Calculated properties

| compound | space group | case | method | result |
|---|---|---|---|---|
| tungsten rhenium oxide W<sub>2</sub>ReO<sub>9</sub> | P4/mmm, #123 | - | revPBE | N(E) within ~0.4 eV of E<sub>F</sub> 0.141 states/eV per atom |
| manganese cobalt phosphide MnCoP | Pnma, #62 | -1% biaxial strain in the (100) plane | PBEsol | N(E) within ~0.4 eV of E<sub>F</sub> 0.524 states/eV per atom; spin polarisation near the Fermi level -12.13 %; highest spin magnetic moment among all atomic sites 2.466 μB; strain energy 2.918 meV atom⁻¹; mean in-plane normal stress in the tension-positive convention -4.419 GPa |
| ReMo$_3$S$_4$Te$_4$ | Pm, #6 | - | rev-vdW-DF2 | N(E) within ~0.4 eV of E<sub>F</sub> 0.357 states/eV per atom |
| ruthenium oxide Ru<sub>3</sub>O | P-31c, #163 | on the lattice of Mo3O | PBEsol | N(E) within ~0.4 eV of E<sub>F</sub> 1.023 states/eV per atom |
| B8NAs4Sb3 | P3m1 | - | LDA | N(E) within ~0.4 eV of E<sub>F</sub> 0.070 states/eV per atom |
| trigonal platinum dibismuthide | P31m, #157 | - | optB86b-vdW | N(E) within ~0.4 eV of E<sub>F</sub> 0.414 states/eV per atom |
| lead tin ruthenium oxide Pb<sub>3</sub>SnRu<sub>2</sub>O<sub>9</sub> | P4/mmm, #123 | +4.5% biaxial strain in the (001) plane | AM05 | N(E) within ~0.4 eV of E<sub>F</sub> 0.528 states/eV per atom |
| GaVC2 | #156 | - | revPBE | N(E) within ~0.4 eV of E<sub>F</sub> 0.350 states/eV per atom |